First-principles data

AcCuTeO6 (P312, No. 149) by HSE06 → computed band gap 2.63 eV